* hexagonal Ti10VCr (P-62m), (1+1) SL: DFT-PBEsol formation energy 0.11 eV per atom
* cubic La2MgPb (Fm-3m): AM05 formation energy -0.38 eV per atom
* hexagonal Ni6SnSb (P-6m2), (1+1) SL: PET-OMat-S (machine-learned potential) shear modulus (Hill average) 58.75 GPa, Young's modulus (Hill average) 157.9 GPa, highest zone-centre vibration of the computed cell 259.0 cm⁻¹, Poisson's ratio (Hill average) 0.344, longitudinal speed of sound in a polycrystal 5.082 km/s, transverse speed of sound in a polycrystal 2.481 km/s
* tetragonal FeCo2Ir2ZnGa2 (P4mm), (1+1) SL: vdW-DF2 calculated band gap 0.00 eV
* orthorhombic B2SbP (Pmc21): hybrid DFT (HSE06) density 5.020 g/cm³, mean distance to the nearest neighbour 2.032 Å, lattice constant a 3.411 Å, lattice constant b 5.962 Å, lattice constant c 5.671 Å, mean distance from Sb to its 4 nearest neighbours 2.235 Å
* Ni2Al3 (I4/mmm): DFT-PBEsol formation energy -0.52 eV per atom [expt.: Ni2Al3 (P-3m1): formation enthalpy = -67.5 kcal/mol (298 K)]
* GaTeSiAs, two-dimensional structure, bilayer, parallel stacking, Te over Te: SevenNet-0+D3(BJ) (machine-learned potential) binding energy of the two layers 0.314 J/m²
* tetragonal SrY2H8 (P4/mmm): SOGGA volume 14.3 Å³ per atom
* tetragonal Ca2Cu2BiSb (P-4m2), (1+1) SL: DFT-PBEsol elastic Debye temperature 276.0 K
* triclinic Cs2TeSeS4 (P1): PET-OMAD-S (machine-learned potential) elastic Debye temperature 134.4 K
* Sr2AgPdAu8 (P-6m2), 1 + 1 superlattice: DFT (LDA) (remark: doubtful) density of states within about 0.4 eV of the Fermi level 0.310 states/eV per atom
* monoclinic Cs2BiSbTe4 (Pm), (1+1) SL: DFT (r2SCAN) (remark: doubtful) hole mass (harmonic mean over directions) 1.182 m_e